Computed values

The (1 1 0) facet of francium indium oxide FrInO2 (I-42d) (film 6.7 angstroms in thickness) was studied in HSE06, where its ionization potential equals 5.2 eV.
Within HSE06, the (10-10) facet of Sc3RhNi2Sn3 intermetallic (P-62m) (film 6.3 angstroms in thickness) (remark: doubtful: it includes the strain energy of another functional's geometry) is found to have a surface energy of 1.6 J/m2.
The (100) surface of UPd2Ge2 (I4/mmm) (8.2 Å film) was studied in LDA (remark: not the ground state; doubtful: it includes the strain energy of another functional's geometry), where its surface energy equals 1.8 J/m2.
MoWPt2 (C2/m) was studied in PET-OMAD-S (machine-learned potential), where its volume equals 15 Å³/atom.
Ga2S2Te (I41md) was studied in r²SCAN, where its lattice constant a equals 7.139 Å and its lattice constant c equals 10.23 Å.
Within r2SCAN+rVV10, a neutral Se-site vacancy (V_Se) (next to 2 Cr, 1 Cu and 1 Sb) in Cu2Cr3SbSe8 (R-3m) (28-atom supercell, referenced to the pure elements) (remark: doubtful: it includes the strain energy of another functional's geometry) is found to have a formation energy of 2.2 eV.
Ti2Fe (I4/mmm) was studied in PBEsol, where its density of states within about 0.2 eV of the Fermi level equals 1.156 states/eV per atom, its mean Fermi velocity equals 2.466 10⁵ m/s, its shear modulus (Hill average) equals 69.46 GPa, its Young's modulus (Hill average) equals 182.7 GPa, its elastic constant C11 equals 313.6 GPa and its elastic constant C12 equals 91.81 GPa.
Within MS-B86bl, the (0 1 0) facet of Pb2CdSe2Te (Immm) (film 9.1 angstroms in thickness) (remark: doubtful: it includes the strain energy of another functional's geometry) is found to have a surface energy of 0.2 J/m2.
The (100) surface of CrB (Cmcm) (4.3 Å film) was studied in HISS, where its calculated band gap equals 0.0 eV. When bulk CrB (orthorhombic, Bf type, Cmcm) is measured, the band gap is 0 eV (metallic, no gap).
Within r²SCAN, Ba2PN3 (P-1) is found to have a volume of 17 Å³/atom.
Within HSE06, the (1 0 0) facet of zirconium nickel sulfide Zr4NiS8 (C2/m) (film 12.5 angstroms in thickness) (remark: doubtful) is found to have a work function of 3.5 eV.
S substituting for B in YRh4B4 (P42/nmc) (1 in 16) was studied in N12 (remark: doubtful: it includes the strain energy of another functional's geometry), where its substitution energy equals 1.1 eV.